## H-terminated Si(001)-(2×1), neutral In atom on Si's site, computational cell spanning 2.36 nm^2
r2SCAN+rVV10 results
remark: its k-points omit Γ, so the gap may be too wide
theoretical band gap of the slab model, surface states included, with In in the surface atomic layer: 0.22 eV
theoretical Eg of the slab (surface states included) with In in layer 2: 0.21 eV

## non-crystalline InGaZnO4 bearing 6.9 surface OH groups per nm², reaction OH* + NH3 → NH2* + H2O (surface group's replacement), computational cell spanning 1.16 nm^2
transition-state theory on rev-vdW-DF2//r2SCAN+rVV10 results
remark: not checked against measurements; a higher saddle may lie on the way; one patch of a glass that a learned potential made; the barrier may be largely the molecule's release from another site; the products lie above the transition state
base-10 logarithm of the forward reaction rate constant (s⁻¹) from the adsorbed complex at 400 °C: 6.4

## tetragonal ordered Mg0.5Zn0.5Se (No. 115), carbon substituting for magnesium, alloy with ordered site occupancies, growth conditions best suited to forming the defect, μ_C − μ_C(elemental) = 0 eV, μ_Mg − μ_Mg(elemental) = -2.88 eV
r2SCAN+rVV10 with HSE06 band edges results
remark: an unsure finite-size correction; not checked against measurements
formation energy (charge -3, Fermi level at VBM): 12.82 eV

## amorphous HfO2 on monolayer MoS2, Hf atom (bonded to 6 O at 1.92 to 2.39 Å; 2.5 Å from the defect's centre; 6.1 Å into the amorphous HfO2 from the interface) at an O vacancy (charge +2; 4.2 Å into the amorphous HfO2 from the interface) in a stack
r2SCAN ΔSCF on HSE06+D3(BJ) geometries results
remark: atoms' shifts narrowly missed their lab check; one small model of the interface; the frozen core made Hf's shifts 21% too large in test molecules
Hf 4f binding energy shift with respect to the same atom without the defect: 0.72 eV

## normally bonded Si-Si pair near the interface between SiO2 and the (001) face of Si0.5Ge0.5 constrained to the Si in-plane lattice parameter, located in Si0.5Ge0.5, interface 1 at a distance of 1.6 Å
TASK results
remark: one site in one model; shallow levels aren't counted
lowest-energy charge state over the entire Si0.5Ge0.5 bandgap: 0.00 e

## HfZrO4 (Pc), Si on Hf's site next to interstitial O, polar orthorhombic phase, Hf and Zr in alternate (001) planes, charge -1, spin 1/2, about C1 symmetry, nucleus: Si with 6 O at 1.74 to 2.01 Å, part of the defect, 1.75 Å from the atom with the most spin
HSE06 results
remark: this charge is never the stable one; the isotropic part lacks core polarization
²⁹Si A-tensor principal component of least magnitude: 17.0 MHz
²⁹Si A-tensor principal component of second-largest magnitude: 19.7 MHz
largest-magnitude principal component of A(²⁹Si): 20.0 MHz

## hexagonal titanium silicocarbide (No. 194), vacancy-mediated migration of scandium, substituting for Si, as a complex with a vacant Si site
r²SCAN results
remark: not checked against measurements
vacancy–solute binding energy, positive for attraction: -0.08 eV

## gas-phase dissociative ionization e⁻ + Mg(NHMe)(NEtMe) → Mg(NHMe) + NEtMe⁺ (rearranged) + 2 e⁻
CCSD(T)//ωB97X-D3(BJ) results
remark: not checked against measurements
thermochemical threshold Eth(0 K): 8.27 eV

## rock salt lead(II) selenide (No. 225), arsenic at an interstitial site
HSE06 results
nearest-neighbour As–Se distance, charge state +3: 2.46 angstrom
nearest-neighbour As–Se distance, charge state +1: 2.54 angstrom
nearest-neighbour As–Se distance, charge state -1: 2.32 angstrom

## amorphous In-Ga oxide (In:Ga = 1:5), O atom (neighbours Ga at 1.85 Å (which has 4 O), Ga at 1.91 Å (5 O), In at 2.10 Å (5 O); 3.71 Å from the defect) at an O vacancy holding one H (charge -1; as H on metal; the missing O was bonded to 1 In and 2 Ga; nearest metals Ga at 1.7 Å, In at 1.8 Å, Ga at 2.2 Å, Ga at 3.2 Å and Ga at 3.3 Å)
r2SCAN ΔSCF results
remark: not checked against measurements; a learned potential made the glass; metals trap two of the electrons, and in HSE06 such forms are almost never as stable as charge +1; without the cell's charged background, about 0.2 eV higher per unit of positive charge
EB(O 1s) − ⟨EB(O 1s, defect-free film)⟩: -0.20 eV

## aqueous [WO3(OH)]⁻ + C6H5NO2 ⇌ [WO2(C6H4NO2)(OH)2]⁻, ligand, in any protonation state: picolinate
r2SCAN-D4/SMD//B3LYP-D4 with no outer waters results
remark: not checked against measurements, and ωB97M-V/SMD's mean absolute error on binding constants is 9.3 log units
log_10 K (25 °C): 4.0

## clean TiN(100) after replacing N with 3 F at 2.8 nm⁻², recoil ejection of F from the surface, F sitting 2.13 Å below the top atom, 4-fold coordinated to substrate Ti, kicked straight out along the normal, lateral cell area 0.71 nm², 0 K
r2SCAN molecular dynamics results
remark: not checked against measurements; the fragment may still share charge with the slab where its flight was stopped; a weaker kick sends it skimming sideways, and might free it in the end
minimum recoil kinetic energy needed to escape the surface: 7.58 eV
Eth(recoil)/E_removal(frozen atoms): 1.23

## isolated W(ads) at step B (triangular microfacet) of Re(0001)
transition-state theory on r2SCAN+rVV10 results
remark: this method missed its lab check on barriers
jump rate per path parallel to the step at its foot, 25 °C: 26000 s⁻¹
jump rate per path parallel to the step at its foot, 100 °C: 1e+06 s⁻¹
jump rate per path parallel to the step at its foot, 250 °C: 6.3e+07 s⁻¹
jump rate per path parallel to the step at its foot, 400 °C: 6.3e+08 s⁻¹

## the reaction H2* → 2 H* on Al-terminated RuAl(100) precovered with 5.6 I per nm², 1.07 nm² cell
RPBE//rev-vdW-DF2 results
remark: not checked against measurements; a stray imaginary mode, so a lower structure may lie near
reaction energy for separately adsorbed reactants and products: -0.12 eV

## otherwise unpassivated Ge(001)-(2×1), reaction SbH2* → SbH* + H* (decomposition of an adsorbed fragment; the group's H moves to a surface Ge atom that is bonded to its site, and its Sb atom bonds to a surface Ge atom that is bonded to its site) at neighbouring atoms of two dimers in one row (Ge-SbH2 and Ge-H), 2.56 nm² simulation cell
rev-vdW-DF2//r2SCAN+rVV10 results
remark: not checked against measurements
ΔE to the best-site product found: -0.11 eV

## CH3NCCH* → CH2NCCH* + H* on θ-CuAl2(101) (Al/Cu-terminated)
harmonic transition-state theory on r2SCAN+rVV10//rev-vdW-DF2 results
remark: the same calculation in rev-vdW-DF2 missed its lab check on barriers
log10 of the rate constant of the forward reaction in s⁻¹ at 200 °C: 0.7
log10 of the rate constant of the forward reaction in s⁻¹ at 300 °C: 2.8
log10 of the rate constant of the forward reaction in s⁻¹ at 400 °C: 4.4
log10 of the backward rate constant in site⁻¹ s⁻¹ at 300 °C and unit coverages: 6.2